Relaxed structures from a DFT study of interstitial H next to interstitial H in Sc2O3 (Ia-3)

They can include metastable forms, forms that only their symmetry keeps from distorting, and reference structures, such as a clean host or a free molecule. Many lattices were held, and may come from another functional. Learned potentials proposed many of the starting structures, and made any amorphous part.

A supercell with the defect (2 H, 48 O and 32 Sc atoms), relaxed in r2SCAN:
82
Lattice="0 9.8337 0 0 0 -9.8337 -9.8337 0 0" pbc="T T T"
Sc -7.373 2.809 -9.831
Sc -9.827 4.915 -9.828
Sc -4.92 4.911 -9.817
Sc -2.463 7.01 -9.824
Sc -4.914 9.831 -9.831
O -6.301 1.287 -8.898
O -3.524 3.619 -8.883
O -8.439 6.207 -8.898
O -1.389 8.543 -8.898
O -0.936 1.393 -8.548
O -8.894 3.527 -8.542
O -3.982 6.307 -8.533
O -5.855 8.443 -8.547
O -3.624 0.936 -8.444
O -6.211 3.967 -8.429
O -1.287 5.855 -8.442
O -8.541 8.896 -8.445
Sc -4.916 2.458 -7.724
Sc -9.827 7.375 -7.737
Sc -7.021 0.001 -7.378
Sc -2.098 0.006 -7.384
Sc -7.726 4.915 -7.372
Sc -2.811 4.918 -7.373
Sc 0 2.462 -7.022
Sc -4.914 7.38 -7.022
O -8.542 0.942 -6.309
O -1.292 3.972 -6.308
O -6.2 5.853 -6.301
O -3.618 8.904 -6.314
O -5.86 1.398 -6.211
O -3.987 3.538 -6.192
O -8.896 6.307 -6.217
O -0.926 8.454 -6.217
O -1.39 1.291 -5.857
O -8.439 3.627 -5.859
O -3.514 6.224 -5.885
O -6.31 8.547 -5.863
Sc -9.827 0.014 -4.918
Sc -4.918 0.008 -4.92
Sc -7.371 2.112 -4.919
Sc -2.46 2.808 -4.911
Sc -9.831 4.92 -4.921
Sc -4.921 4.927 -4.914
Sc -7.392 7.03 -4.92
Sc -2.424 7.76 -4.947
O -3.527 1.287 -3.984
O -6.3 3.637 -3.979
O -1.349 6.219 -4.004
O -8.45 8.55 -3.98
H -3.674 6.438 -3.744
O -8.891 1.395 -3.627
O -0.932 3.526 -3.622
O -5.948 6.332 -3.615
O -3.996 8.488 -3.631
O -6.213 0.942 -3.53
O -3.615 3.922 -3.497
O -8.561 5.848 -3.524
O -1.295 8.901 -3.538
H -3.789 5.885 -3.265
Sc -4.92 2.451 -2.804
Sc 0.001 7.373 -2.82
Sc -7.728 0 -2.462
Sc -2.818 0.002 -2.466
Sc -7.035 4.921 -2.457
Sc -2.066 4.902 -2.445
Sc -9.829 2.453 -2.101
Sc -4.926 7.38 -2.097
O -1.29 0.937 -1.394
O -8.546 3.976 -1.386
O -6.203 8.893 -1.396
O -3.977 1.384 -1.288
O -5.864 3.523 -1.285
O -3.612 5.808 -1.314
O -0.938 6.303 -1.296
O -8.892 8.441 -1.292
O -8.44 1.287 -0.939
O -1.381 3.622 -0.934
O -6.301 6.209 -0.933
O -3.531 8.527 -0.947
Sc -2.459 2.103 0.001
Sc -7.374 7.73 -0.002
Sc 0 9.83 -0.005

A supercell with the defect (2 H, 48 O and 32 Sc atoms), relaxed in HSE06:
82
Lattice="0 9.8337 0 0 0 -9.8337 -9.8337 0 0" pbc="T T T"
Sc -7.373 2.808 -9.832
Sc -9.827 4.915 -9.828
Sc -4.919 4.911 -9.818
Sc -2.464 7.01 -9.824
Sc -4.914 9.831 -9.831
O -6.3 1.288 -8.894
O -3.526 3.618 -8.879
O -8.441 6.208 -8.895
O -1.388 8.543 -8.896
O -0.939 1.39 -8.547
O -8.891 3.53 -8.542
O -3.98 6.305 -8.532
O -5.858 8.446 -8.546
O -3.624 0.939 -8.448
O -6.211 3.964 -8.433
O -1.288 5.857 -8.445
O -8.541 8.893 -8.449
Sc -4.916 2.458 -7.723
Sc -9.828 7.375 -7.737
Sc -7.022 0.001 -7.377
Sc -2.1 0.007 -7.385
Sc -7.725 4.915 -7.372
Sc -2.81 4.918 -7.372
Sc 0 2.462 -7.023
Sc -4.914 7.38 -7.022
O -8.541 0.946 -6.307
O -1.293 3.97 -6.305
O -6.201 5.856 -6.299
O -3.617 8.902 -6.312
O -5.862 1.395 -6.21
O -3.984 3.54 -6.193
O -8.892 6.304 -6.218
O -0.928 8.457 -6.218
O -1.388 1.293 -5.86
O -8.44 3.627 -5.863
O -3.516 6.225 -5.885
O -6.307 8.546 -5.865
Sc -9.826 0.014 -4.918
Sc -4.918 0.007 -4.919
Sc -7.371 2.113 -4.919
Sc -2.46 2.808 -4.911
Sc -9.831 4.921 -4.921
Sc -4.922 4.925 -4.916
Sc -7.39 7.03 -4.919
Sc -2.424 7.761 -4.947
O -3.529 1.288 -3.98
O -6.3 3.636 -3.976
O -1.348 6.22 -4.001
O -8.451 8.549 -3.977
H -3.676 6.435 -3.742
O -8.889 1.393 -3.627
O -0.934 3.529 -3.621
O -5.948 6.328 -3.615
O -3.993 8.487 -3.632
O -6.213 0.945 -3.531
O -3.615 3.923 -3.5
O -8.56 5.852 -3.527
O -1.295 8.899 -3.54
H -3.794 5.881 -3.262
Sc -4.919 2.453 -2.803
Sc -9.832 7.373 -2.82
Sc -7.727 0 -2.462
Sc -2.818 0.002 -2.465
Sc -7.036 4.922 -2.457
Sc -2.065 4.902 -2.445
Sc -9.829 2.452 -2.102
Sc -4.927 7.381 -2.098
O -1.291 0.94 -1.391
O -8.546 3.973 -1.384
O -6.205 8.89 -1.392
O -3.975 1.381 -1.288
O -5.866 3.526 -1.286
O -3.612 5.81 -1.313
O -0.94 6.3 -1.297
O -8.889 8.444 -1.293
O -3.533 8.525 -0.95
O -8.442 1.288 -0.943
O -1.379 3.621 -0.937
O -6.299 6.21 -0.936
Sc -2.459 2.104 0.001
Sc -7.374 7.729 -0.002
Sc 0 9.83 -0.005

A supercell with the defect (2 H, 48 O and 32 Sc atoms), relaxed in PBEsol:
82
Lattice="0 9.8337 0 0 0 -9.8337 -9.8337 0 0" pbc="T T T"
Sc -7.373 2.814 -9.831
Sc -9.827 4.915 -9.828
Sc -4.92 4.91 -9.817
Sc -2.463 7.004 -9.823
Sc -4.913 9.831 -9.832
O -6.298 1.288 -8.896
O -3.527 3.618 -8.881
O -8.441 6.208 -8.897
O -1.386 8.543 -8.897
O -0.937 1.39 -8.547
O -8.893 3.531 -8.541
O -3.981 6.304 -8.532
O -5.856 8.446 -8.546
O -3.622 0.938 -8.449
O -6.211 3.964 -8.432
O -1.288 5.856 -8.445
O -8.54 8.895 -8.449
Sc -4.916 2.458 -7.729
Sc -9.827 7.375 -7.744
Sc -7.016 0.002 -7.378
Sc -2.093 0.007 -7.384
Sc -7.73 4.915 -7.372
Sc -2.817 4.918 -7.373
Sc 0 2.462 -7.017
Sc -4.914 7.381 -7.016
O -8.54 0.945 -6.306
O -1.294 3.971 -6.305
O -6.2 5.855 -6.298
O -3.617 8.904 -6.312
O -5.861 1.395 -6.211
O -3.986 3.543 -6.192
O -8.895 6.304 -6.219
O -0.925 8.458 -6.218
O -1.387 1.293 -5.859
O -8.441 3.627 -5.862
O -3.516 6.226 -5.886
O -6.307 8.547 -5.865
Sc -9.826 0.015 -4.918
Sc -4.918 0.008 -4.92
Sc -7.37 2.108 -4.919
Sc -2.46 2.814 -4.912
Sc -9.832 4.921 -4.922
Sc -4.919 4.932 -4.912
Sc -7.393 7.025 -4.92
Sc -2.423 7.767 -4.947
O -3.529 1.288 -3.981
O -6.298 3.637 -3.977
O -1.349 6.221 -4.003
O -8.451 8.549 -3.978
H -3.681 6.437 -3.745
O -8.89 1.393 -3.626
O -0.932 3.53 -3.622
O -5.953 6.329 -3.615
O -3.993 8.487 -3.633
O -6.212 0.943 -3.532
O -3.613 3.92 -3.5
O -8.562 5.85 -3.528
O -1.294 8.901 -3.54
H -3.806 5.862 -3.248
Sc -4.92 2.451 -2.809
Sc -9.833 7.374 -2.825
Sc -7.733 0 -2.462
Sc -2.823 0.002 -2.466
Sc -7.031 4.921 -2.457
Sc -2.058 4.904 -2.447
Sc -9.829 2.453 -2.096
Sc -4.924 7.378 -2.094
O -1.29 0.939 -1.39
O -8.546 3.974 -1.383
O -6.203 8.891 -1.393
O -3.976 1.381 -1.289
O -5.866 3.526 -1.286
O -3.611 5.808 -1.314
O -0.938 6.3 -1.297
O -8.89 8.445 -1.293
O -8.442 1.288 -0.941
O -1.379 3.622 -0.936
O -6.298 6.21 -0.935
O -3.533 8.525 -0.95
Sc -2.459 2.098 0.001
Sc -7.373 7.736 -0.003
Sc 0 9.83 -0.005

A supercell with the defect (2 H, 48 O and 32 Sc atoms), relaxed in RPBE:
82
Lattice="0 9.8337 0 0 0 -9.8337 -9.8337 0 0" pbc="T T T"
Sc -7.374 2.809 -9.831
Sc -9.827 4.916 -9.828
Sc -4.921 4.91 -9.816
Sc -2.463 7.009 -9.824
Sc -4.913 9.83 -9.83
O -6.309 1.283 -8.901
O -3.516 3.621 -8.885
O -8.43 6.204 -8.902
O -1.398 8.547 -8.902
O -0.932 1.401 -8.552
O -5.851 8.435 -8.55
O -8.898 3.52 -8.546
O -3.987 6.315 -8.536
O -3.627 0.933 -8.437
O -6.207 3.968 -8.421
O -1.283 5.851 -8.434
O -8.545 8.9 -8.439
Sc -4.915 2.457 -7.724
Sc -9.827 7.375 -7.739
Sc -7.021 0.002 -7.378
Sc -2.097 0.007 -7.385
Sc -7.726 4.915 -7.372
Sc -2.811 4.918 -7.373
Sc 0 2.462 -7.022
Sc -4.914 7.381 -7.02
O -8.545 0.941 -6.317
O -1.289 3.975 -6.315
O -6.196 5.85 -6.308
O -3.622 8.909 -6.322
O -5.858 1.406 -6.207
O -3.991 3.531 -6.188
O -8.9 6.314 -6.215
O -0.919 8.448 -6.214
O -1.398 1.288 -5.854
O -8.43 3.631 -5.858
O -3.505 6.222 -5.884
O -6.318 8.551 -5.86
Sc -9.827 0.016 -4.917
Sc -4.919 0.008 -4.92
Sc -7.371 2.112 -4.919
Sc -2.46 2.809 -4.911
Sc -9.831 4.92 -4.922
Sc -4.922 4.927 -4.915
Sc -7.394 7.031 -4.921
Sc -2.423 7.763 -4.948
O -3.519 1.284 -3.987
O -6.309 3.641 -3.981
O -1.356 6.217 -4.009
O -8.442 8.554 -3.983
H -3.674 6.438 -3.745
O -8.895 1.404 -3.63
O -0.928 3.519 -3.626
O -5.948 6.341 -3.617
O -4.001 8.481 -3.636
O -6.209 0.939 -3.521
O -3.616 3.923 -3.489
O -8.566 5.845 -3.517
O -1.291 8.905 -3.53
H -3.792 5.881 -3.263
Sc -4.921 2.451 -2.803
Sc 0.001 7.374 -2.821
Sc -7.728 0 -2.462
Sc -2.819 0.002 -2.466
Sc -7.035 4.922 -2.456
Sc -2.063 4.901 -2.445
Sc -9.829 2.452 -2.1
Sc -4.926 7.379 -2.096
O -1.286 0.933 -1.401
O -8.551 3.978 -1.394
O -6.199 8.896 -1.402
O -3.981 1.391 -1.283
O -5.861 3.515 -1.281
O -3.614 5.802 -1.319
O -0.934 6.311 -1.293
O -8.895 8.433 -1.289
O -8.432 1.283 -0.936
O -1.389 3.625 -0.93
O -6.309 6.205 -0.929
O -3.522 8.529 -0.945
Sc -2.459 2.102 0.001
Sc -7.373 7.731 -0.002
Sc -0.001 9.83 -0.006
